First-principles data

1. AgScO2 (210) (Pna21, No. 33): r2SCAN meta-GGA (remark: perhaps lowered by a distortion) γ_surf 0.97 J m⁻²
2. TmFe4Si2 (110) (Pnnm, No. 58): r2SCAN meta-GGA γ_surf 1.96 J m⁻²